Relaxed structures from a DFT study of interstitial Mg at the threading mixed (a+c) dislocation in AlN (P63mc)

They can include metastable forms and reference structures, such as a clean host or a free molecule. Learned potentials proposed many of the starting structures, and made any amorphous part.

The defect in the dipole's cell (Al336MgN336), relaxed in r2SCAN:
673
Lattice="18.421 -18.8895 1.8583 18.7425 18.8895 -2.6399 0 0 9.9566" pbc="T T T"
N 13.677 11.677 -1.561
N 21.331 8.982 -1.515
N 22.92 11.656 -1.527
Al 27.487 7.236 -1.42
N 16.777 11.722 -1.401
N 19.874 11.691 -1.385
Al 25.946 9.856 -1.268
N 18.586 14.415 -1.166
N 21.617 14.376 -1.24
N 15.577 14.485 -1.176
Al 26.064 4.58 -1.072
Al 24.438 7.209 -1.089
Al 13.556 9.85 -1.11
Al 15.131 7.176 -0.983
Al 22.891 9.872 -0.989
Al 24.483 12.523 -1.003
Al 23.025 4.528 -0.865
Al 18.27 7.206 -0.872
Al 21.373 7.202 -0.91
Al 16.687 9.902 -0.897
Al 19.81 9.89 -0.864
N 20.43 17.105 -0.92
N 17.361 17.16 -0.864
Al 27.881 2.021 -0.818
Al 16.831 4.509 -0.799
Al 19.95 4.52 -0.781
Al 21.442 12.57 -0.787
Al 15.237 12.654 -0.819
Al 24.808 1.873 -0.725
Al 18.358 12.596 -0.729
Al 34.506 0.997 -0.585
Al 31.392 1.222 -0.649
Al 18.658 1.823 -0.598
Al 21.738 1.829 -0.639
Al 17.114 15.335 -0.461
Al 20.151 15.29 -0.513
N 31.87 4.676 -0.304
Al 18.948 18.019 -0.206
Al 9.442 0.459 -0.066
Al 33.405 3.7 -0.081
N 7.091 4.412 -0.011
Al 6.561 0.785 0.071
Al 3.51 0.873 0.092
Al 13.172 -3.68 0.229
N 28.971 4.646 0.31
N 8.82 7.076 0.293
Al 5.429 3.54 0.4
N 10.377 9.817 0.422
N 10.372 4.266 0.481
N 27.436 7.253 0.459
N 8.733 -4.667 0.641
Al 8.618 3.433 0.607
N 25.903 9.885 0.616
Al 11.768 -6.375 0.706
Al 30.541 3.893 0.728
Al 7.181 6.199 0.699
N 11.964 7.097 0.663
N 7.186 -7.276 0.798
Al 30.525 -6.318 0.77
N 26.048 4.559 0.809
N 24.415 7.213 0.798
N 13.56 9.844 0.8
N 31.1 -4.516 0.876
Al 29.013 6.403 0.876
N 15.141 7.164 0.932
N 22.861 9.89 0.903
N 24.428 12.565 0.884
Al 10.259 -9.023 0.973
Al 10.284 -3.87 1.006
N 32.709 -1.595 1.039
N 13.672 4.407 0.966
N 23.032 4.515 1.027
Al 10.354 6.115 1.046
N 18.274 7.205 1.032
N 21.366 7.203 0.985
Al 27.475 9.007 1.037
N 16.681 9.914 1.014
N 19.794 9.903 1.035
N 27.93 1.945 1.069
N 16.849 4.49 1.108
N 19.963 4.509 1.119
N 21.399 12.6 1.109
N 15.217 12.662 1.081
Al 8.756 -6.414 1.208
N 5.852 -4.576 1.186
N 31.426 1.342 1.249
N 24.837 1.837 1.173
Al 11.929 8.941 1.214
N 18.326 12.619 1.176
N 29.56 -0.573 1.282
N 34.514 1.034 1.319
N 12.492 1.616 1.327
N 15.589 1.766 1.305
N 18.678 1.806 1.303
N 21.759 1.812 1.26
Al 25.983 6.344 1.293
Al 32.539 -3.449 1.39
N 23.545 -0.884 1.443
N 26.601 -0.815 1.393
Al 27.616 3.736 1.359
Al 13.556 6.248 1.428
Al 24.418 8.984 1.373
Al 13.663 11.648 1.364
N 20.076 15.327 1.384
N 17.002 15.357 1.439
N 7.806 -1.966 1.509
N 17.408 -0.912 1.546
N 20.478 -0.897 1.49
Al 12.149 3.442 1.54
Al 22.929 6.308 1.535
Al 15.109 8.975 1.506
N 4.752 -1.831 1.633
N 11.312 -1.329 1.63
N 14.333 -0.99 1.625
Al 24.602 3.641 1.607
Al 16.724 6.301 1.61
Al 19.843 6.31 1.636
Al 18.241 9.005 1.612
Al 21.347 8.987 1.569
Al 22.934 11.65 1.564
N 22.322 -14.387 1.721
N 19.206 -14.339 1.742
Al 7.409 -3.748 1.744
N 19.202 -3.607 1.719
N 22.275 -3.606 1.67
N 25.369 -3.576 1.67
N 28.537 -3.485 1.723
Al 34.308 -0.791 1.716
Al 15.312 3.583 1.715
Al 21.537 3.617 1.729
Al 16.744 11.715 1.673
Al 19.864 11.68 1.696
N 18.889 18.056 1.691
N 20.909 -6.315 1.838
N 24.02 -6.321 1.848
N 16.15 -3.63 1.846
Al 31.316 -0.56 1.785
N 9.412 0.492 1.796
Al 26.441 1.008 1.809
Al 18.442 3.614 1.765
N 33.384 3.773 1.79
Al 21.591 14.356 1.846
N 16.148 -14.276 1.898
N 20.924 -11.688 1.868
N 24.07 -11.739 1.922
N 19.416 -8.994 1.942
N 22.531 -9.022 1.909
N 17.824 -6.308 1.94
Al 20.255 0.913 1.941
Al 23.34 0.929 1.883
Al 29.562 1.33 1.864
Al 18.524 14.387 1.911
Al 15.348 14.465 1.872
Al 18.857 -17.971 1.993
N 17.828 -11.649 1.971
N 25.675 -9.037 2.026
N 27.147 -6.287 1.99
Al 4.438 -3.64 2.013
Al 28.225 -1.641 2.023
N 6.569 0.825 1.96
Al 14.114 0.837 2.004
N 3.526 0.902 1.99
Al 17.176 0.902 1.974
N 16.335 -8.982 2.121
N 13.143 -3.756 2.094
Al 22.051 -1.79 2.125
Al 25.131 -1.749 2.09
Al 33.03 1.991 2.056
Al 20.733 -15.293 2.233
N 14.766 -11.61 2.244
N 14.769 -6.342 2.173
Al 18.982 -1.797 2.177
Al 11.171 0.527 2.178
Al 17.321 17.129 2.2
Al 20.399 17.079 2.155
Al 17.663 -15.255 2.318
Al 20.765 -4.504 2.333
Al 23.854 -4.492 2.316
Al 26.991 -4.418 2.343
Al 15.924 -1.822 2.267
Al 9.488 -1.48 2.34
Al 6.362 -1.011 2.298
N 5.454 3.576 2.308
Al 22.466 -12.616 2.424
N 13.265 -8.976 2.442
Al 17.712 -4.506 2.43
Al 12.888 -1.968 2.391
Al 3.274 -0.918 2.374
Al 19.368 -12.581 2.455
Al 20.969 -9.903 2.497
Al 24.085 -9.932 2.534
Al 19.383 -7.201 2.501
Al 22.472 -7.211 2.454
Al 25.584 -7.197 2.542
N 8.637 3.446 2.5
N 30.418 3.724 2.493
Al 16.313 -12.54 2.645
Al 17.891 -9.882 2.61
N 11.715 -6.343 2.584
Al 14.705 -4.553 2.642
N 7.213 6.224 2.609
N 11.725 -11.6 2.661
Al 27.21 -9.989 2.738
Al 28.638 -7.259 2.75
Al 16.333 -7.205 2.679
N 30.381 -6.406 2.674
Al 30.343 -4.279 2.674
Al 8.197 1.603 2.661
Al 5.12 1.749 2.677
Al 2.041 1.806 2.692
N 10.151 -3.655 2.776
Al 31.962 4.61 2.81
N 28.956 6.368 2.754
Al 14.836 -9.858 2.874
N 10.207 -8.996 2.854
N 27.427 8.982 2.919
Al 13.295 -12.484 3.035
Al 13.293 -7.212 3.005
N 10.41 6.128 2.969
N 8.697 -6.359 3.087
Al 11.705 -4.557 3.104
Al 7.097 4.379 3.056
N 11.95 8.973 3.132
N 32.313 -3.403 3.228
N 27.521 3.672 3.224
N 25.93 6.316 3.179
Al 11.788 -9.857 3.261
N 13.578 6.251 3.337
N 24.379 8.969 3.261
N 13.493 11.814 3.276
N 12.133 3.455 3.433
Al 29.083 4.622 3.423
N 22.888 6.289 3.428
Al 8.794 7.084 3.364
N 15.089 9.032 3.413
Al 10.268 -7.251 3.451
N 24.538 3.608 3.496
N 16.709 6.307 3.513
N 19.815 6.3 3.535
N 18.229 9.016 3.514
N 21.324 8.984 3.463
Al 10.335 9.905 3.525
N 22.913 11.656 3.452
N 7.301 -3.659 3.608
N 34.25 -0.77 3.606
N 15.289 3.568 3.621
N 21.489 3.59 3.626
Al 10.411 4.301 3.568
Al 27.486 7.237 3.558
N 19.855 11.694 3.594
N 16.712 11.752 3.583
N 31.299 -0.58 3.666
N 26.39 0.982 3.705
N 18.406 3.595 3.668
Al 11.94 7.133 3.722
Al 25.944 9.856 3.71
N 21.606 14.374 3.738
Al 8.851 -4.625 3.762
N 20.209 0.883 3.841
N 23.289 0.897 3.782
N 29.52 1.289 3.755
N 18.557 14.408 3.808
N 15.415 14.51 3.804
N 18.871 -17.943 3.893
Al 7.233 -7.259 3.897
N 4.359 -3.592 3.903
N 28.161 -1.636 3.911
N 14.087 0.804 3.898
N 17.139 0.871 3.872
N 33.016 2.033 3.938
Al 26.062 4.58 3.905
Al 24.436 7.21 3.889
Al 13.476 9.971 3.863
N 22.003 -1.823 4.024
N 25.081 -1.781 3.989
Al 13.646 4.46 4.027
Al 15.107 7.207 3.997
Al 22.887 9.872 3.99
Al 24.479 12.523 3.975
N 20.749 -15.267 4.135
N 18.935 -1.831 4.074
Al 32.645 -1.704 4.083
N 11.15 0.558 4.052
Al 23.024 4.528 4.112
Al 18.261 7.215 4.106
Al 21.369 7.203 4.069
Al 16.664 9.92 4.08
Al 19.801 9.891 4.115
N 20.423 17.103 4.056
N 17.345 17.165 4.106
N 17.668 -15.227 4.212
N 20.718 -4.532 4.23
N 23.795 -4.525 4.216
N 26.867 -4.473 4.228
N 15.88 -1.861 4.162
N 9.43 -1.372 4.239
N 6.301 -0.955 4.2
Al 24.81 1.869 4.249
Al 27.88 2.021 4.156
Al 16.825 4.519 4.179
Al 19.947 4.523 4.197
Al 21.433 12.569 4.191
Al 15.133 12.658 4.161
N 22.478 -12.595 4.327
Al 5.862 -4.597 4.286
N 17.661 -4.537 4.321
N 12.868 -2.023 4.269
N 3.213 -0.871 4.272
Al 31.389 1.21 4.317
Al 21.737 1.83 4.339
Al 18.332 12.594 4.253
N 19.366 -12.563 4.351
N 20.961 -9.899 4.396
N 24.094 -9.929 4.442
N 19.352 -7.214 4.396
N 22.454 -7.226 4.357
Al 29.541 -0.529 4.394
Al 34.491 0.983 4.379
Al 12.494 1.686 4.397
Al 15.573 1.799 4.38
Al 18.656 1.826 4.38
N 16.296 -12.519 4.531
N 17.867 -9.878 4.502
N 25.586 -7.217 4.456
N 14.639 -4.59 4.525
Al 23.521 -0.861 4.524
Al 26.57 -0.764 4.471
Al 17.102 15.34 4.487
Al 20.141 15.288 4.462
Al 17.38 -17.034 4.615
N 16.286 -7.22 4.567
Al 30.228 -6.224 4.619
N 29.913 -4.395 4.594
Al 7.752 -2.041 4.61
Al 17.392 -0.887 4.625
Al 20.457 -0.879 4.569
N 8.146 1.671 4.551
N 1.995 1.847 4.591
N 5.079 1.797 4.575
N 27.244 -9.976 4.657
N 28.65 -7.238 4.657
Al 22.242 -3.589 4.748
Al 25.306 -3.552 4.745
Al 28.309 -3.384 4.712
Al 4.72 -1.862 4.712
Al 11.285 -1.207 4.727
Al 14.321 -0.947 4.702
N 31.878 4.68 4.675
Al 19.244 -14.371 4.825
Al 22.344 -14.413 4.796
N 14.796 -9.865 4.759
Al 19.185 -3.591 4.801
Al 18.946 18.019 4.771
N 13.252 -12.5 4.912
Al 20.939 -11.699 4.947
N 13.233 -7.24 4.887
Al 20.898 -6.302 4.918
Al 23.993 -6.298 4.93
Al 16.149 -3.605 4.932
Al 9.441 0.46 4.912
Al 33.407 3.695 4.897
Al 16.207 -14.315 4.989
Al 24.065 -11.746 4.993
Al 19.427 -8.992 5.024
Al 22.524 -9.017 4.983
Al 17.828 -6.295 5.024
N 11.617 -4.638 4.97
Al 6.561 0.786 5.05
N 7.099 4.425 4.972
Al 17.864 -11.662 5.058
N 11.74 -9.88 5.141
Al 25.649 -9.025 5.092
Al 27.107 -6.226 5.056
Al 3.508 0.874 5.071
Al 16.362 -8.98 5.21
Al 13.171 -3.68 5.207
Al 14.822 -11.631 5.338
N 10.208 -7.282 5.329
Al 14.79 -6.322 5.268
N 28.973 4.653 5.284
N 8.84 7.119 5.281
Al 5.433 3.545 5.379
N 27.437 7.256 5.438
Al 13.309 -8.988 5.537
N 10.376 4.282 5.463
N 10.43 9.981 5.454
N 8.73 -4.667 5.62
Al 8.622 3.443 5.588
N 11.968 7.136 5.639
N 25.903 9.885 5.594
Al 11.767 -6.375 5.685
Al 30.544 3.899 5.695
Al 7.195 6.221 5.678
Al 11.786 -11.627 5.759
N 7.183 -7.276 5.777
N 26.045 4.567 5.786
N 24.413 7.215 5.776
N 13.542 9.987 5.783
N 13.67 4.42 5.943
Al 29.015 6.407 5.854
N 15.128 7.197 5.905
N 22.861 9.89 5.881
N 24.429 12.564 5.862
Al 10.258 -9.023 5.951
Al 10.282 -3.872 5.984
N 32.687 -1.558 6.022
N 27.924 1.963 6.044
N 23.026 4.52 6.003
Al 10.365 6.138 6.024
N 18.271 7.209 6.008
N 21.364 7.205 5.963
Al 27.476 9.008 6.015
N 16.688 9.923 5.984
N 19.794 9.904 6.013
N 24.822 1.856 6.145
N 16.844 4.499 6.084
N 19.96 4.512 6.096
N 21.401 12.6 6.087
N 15.222 12.688 6.083
Al 8.754 -6.415 6.187
N 5.848 -4.576 6.165
N 31.424 1.359 6.218
N 21.752 1.816 6.237
Al 11.957 8.995 6.186
N 18.329 12.624 6.154
N 29.536 -0.54 6.273
N 34.512 1.053 6.287
N 12.491 1.621 6.304
N 15.588 1.77 6.282
N 18.674 1.809 6.28
Al 27.616 3.751 6.334
Al 25.982 6.349 6.271
N 23.524 -0.875 6.419
N 26.548 -0.754 6.354
Al 13.556 6.265 6.405
Al 24.418 8.985 6.352
N 20.091 15.33 6.357
N 17.049 15.376 6.378
N 17.335 -16.997 6.512
N 28.152 -3.3 6.546
Al 32.667 -3.281 6.54
N 7.805 -1.967 6.488
N 17.404 -0.91 6.524
N 20.47 -0.895 6.467
Al 12.151 3.449 6.518
Al 22.927 6.312 6.513
Al 15.096 9.024 6.463
Al 21.347 8.988 6.547
Al 22.935 11.65 6.541
Al 13.576 11.816 6.477
N 22.25 -3.605 6.649
N 25.284 -3.564 6.648
N 4.749 -1.832 6.611
N 11.312 -1.327 6.609
N 14.333 -0.988 6.603
Al 24.597 3.653 6.585
Al 16.716 6.315 6.583
Al 19.841 6.312 6.614
Al 18.241 9.006 6.591
N 22.324 -14.384 6.7
N 19.206 -14.34 6.72
Mg 29.729 -4.436 6.682
Al 7.406 -3.748 6.722
N 19.193 -3.607 6.698
Al 34.324 -0.753 6.686
Al 15.311 3.588 6.692
Al 18.438 3.618 6.742
Al 21.534 3.62 6.706
Al 16.748 11.709 6.65
Al 19.867 11.68 6.674
N 18.903 18.059 6.667
N 20.927 -11.687 6.847
N 20.914 -6.317 6.819
N 24.039 -6.315 6.839
N 16.148 -3.63 6.824
Al 31.291 -0.518 6.766
N 9.412 0.492 6.774
Al 26.422 1.045 6.785
N 33.383 3.777 6.77
Al 21.601 14.356 6.825
N 16.148 -14.278 6.876
N 24.078 -11.728 6.903
N 17.83 -11.649 6.95
N 19.419 -8.995 6.921
N 22.538 -9.021 6.887
N 17.825 -6.308 6.919
N 6.568 0.824 6.939
Al 20.251 0.916 6.919
Al 23.333 0.937 6.86
Al 29.562 1.377 6.85
Al 15.506 14.438 6.909
Al 18.553 14.391 6.892
Al 18.851 -17.973 6.97
N 25.694 -9.013 7.003
N 27.241 -6.211 6.988
Al 4.433 -3.641 6.99
Al 28.145 -1.551 7
Al 14.114 0.84 6.981
N 3.525 0.901 6.968
Al 17.174 0.904 6.952
Al 33.028 1.999 7.037
N 16.336 -8.982 7.099
N 13.143 -3.755 7.072
Al 22.04 -1.788 7.103
Al 25.109 -1.731 7.06
Al 20.409 17.08 7.135
Al 20.734 -15.292 7.211
N 14.768 -11.609 7.222
N 14.77 -6.341 7.152
Al 15.922 -1.821 7.246
Al 18.977 -1.797 7.155
Al 11.171 0.529 7.156
Al 17.347 17.135 7.189
Al 17.662 -15.258 7.294
Al 20.753 -4.505 7.314
Al 23.818 -4.49 7.303
Al 26.888 -4.355 7.349
Al 9.489 -1.48 7.317
Al 6.361 -1.012 7.276
N 5.455 3.577 7.285
Al 19.369 -12.581 7.433
Al 22.471 -12.611 7.403
N 13.266 -8.975 7.42
Al 22.486 -7.212 7.433
Al 17.708 -4.506 7.409
Al 12.888 -1.967 7.369
Al 3.272 -0.919 7.351
Al 20.974 -9.902 7.475
Al 24.102 -9.918 7.513
Al 19.386 -7.202 7.479
Al 25.655 -7.174 7.514
N 8.641 3.447 7.48
N 30.414 3.718 7.461
Al 16.314 -12.542 7.622
N 11.727 -11.598 7.638
Al 17.892 -9.882 7.588
N 11.716 -6.343 7.562
Al 14.704 -4.553 7.621
Al 8.197 1.602 7.638
N 7.219 6.229 7.585
Al 27.251 -9.917 7.716
Al 16.334 -7.205 7.657
Al 5.12 1.749 7.654
Al 2.041 1.807 7.669
N 28.957 6.366 7.733
N 10.208 -8.996 7.832
N 10.152 -3.655 7.753
Al 31.957 4.608 7.786
Al 14.837 -9.857 7.852
Al 28.907 -7.042 7.906
N 30.527 -5.931 7.885
N 10.417 6.127 7.945
N 27.429 8.982 7.898
Al 13.297 -12.482 8.014
Al 13.294 -7.212 7.983
Al 7.097 4.38 8.031
N 8.698 -6.359 8.065
Al 11.706 -4.556 8.081
N 11.996 8.945 8.1
Al 11.79 -9.856 8.239
N 27.522 3.674 8.201
N 25.931 6.316 8.157
N 24.382 8.969 8.239
N 13.589 6.239 8.317
Al 8.799 7.085 8.333
Al 10.269 -7.25 8.429
N 32.429 -3.387 8.35
N 12.135 3.454 8.41
Al 29.085 4.619 8.404
N 22.89 6.288 8.406
N 15.146 8.977 8.371
N 24.538 3.612 8.476
Al 10.408 4.295 8.542
N 16.725 6.289 8.488
N 19.822 6.295 8.513
N 18.247 9.003 8.493
Al 10.379 9.873 8.482
N 7.303 -3.66 8.586
N 34.289 -0.746 8.574
N 31.32 -0.563 8.636
N 15.292 3.564 8.599
N 18.41 3.59 8.645
N 21.491 3.589 8.605
Al 8.853 -4.625 8.739
N 26.383 0.998 8.688
N 29.532 1.304 8.742
Al 11.948 7.112 8.701
N 20.21 0.882 8.82
N 23.29 0.899 8.762
N 18.867 -17.943 8.871
Al 7.234 -7.259 8.875
N 4.364 -3.592 8.879
N 28.13 -1.577 8.897
N 14.087 0.803 8.876
N 17.14 0.869 8.851
N 33.023 2.035 8.921
Al 30.816 -4.212 9.02
N 22.006 -1.823 9.003
N 25.085 -1.773 8.966
N 11.151 0.557 9.03
Al 13.649 4.451 9.006
N 20.75 -15.267 9.113
N 15.881 -1.862 9.141
N 18.937 -1.832 9.053
Al 32.706 -1.6 9.125
N 17.669 -15.223 9.189
N 20.729 -4.531 9.212
N 23.826 -4.518 9.206
N 12.868 -2.024 9.247
N 9.431 -1.374 9.217
N 6.304 -0.956 9.177
N 3.219 -0.871 9.249
N 19.368 -12.562 9.329
N 22.482 -12.592 9.305
N 22.471 -7.223 9.335
Al 5.865 -4.598 9.264
N 17.665 -4.537 9.301
N 26.958 -4.426 9.267
N 20.966 -9.897 9.374
N 24.108 -9.92 9.42
N 19.358 -7.213 9.374
N 25.645 -7.203 9.424
Al 29.551 -0.529 9.359
Al 12.494 1.684 9.376
Al 15.574 1.796 9.359
N 16.296 -12.517 9.509
N 17.869 -9.877 9.48
N 16.288 -7.22 9.545
N 14.641 -4.59 9.503
Al 20.46 -0.88 9.548
Al 23.524 -0.861 9.501
Al 26.563 -0.75 9.459
N 8.146 1.667 9.528
Al 17.382 -17.028 9.592
N 27.269 -9.957 9.625
Al 7.753 -2.042 9.588
Al 17.393 -0.889 9.604
N 1.998 1.848 9.568
N 5.079 1.795 9.552
N 14.796 -9.865 9.737
Al 22.257 -3.589 9.729
Al 25.343 -3.538 9.733
Al 28.471 -3.338 9.671
Al 4.724 -1.863 9.69
Al 11.285 -1.208 9.705
Al 14.322 -0.948 9.681
Al 19.245 -14.369 9.803
Al 22.345 -14.412 9.774
N 28.87 -7.137 9.843
Al 19.19 -3.591 9.78
N 13.25 -12.501 9.891
Al 20.94 -11.697 9.925
N 13.235 -7.24 9.866
Al 20.907 -6.303 9.895
Al 24.02 -6.299 9.898
N 11.618 -4.637 9.947
Al 16.151 -3.605 9.911
Al 16.207 -14.313 9.968
Al 17.865 -11.661 10.036
Al 24.069 -11.742 9.969
Al 19.43 -8.991 10.002
Al 22.531 -9.015 9.962
Al 17.832 -6.296 10.002
N 11.741 -9.88 10.119
Al 25.667 -9.018 10.07
Al 27.168 -6.224 10.053
Al 16.363 -8.98 10.189
Al 14.792 -6.322 10.247
Al 14.822 -11.631 10.317
N 10.209 -7.282 10.307
Al 13.309 -8.988 10.516
Al 11.786 -11.627 10.738
N 17.342 -16.991 11.49
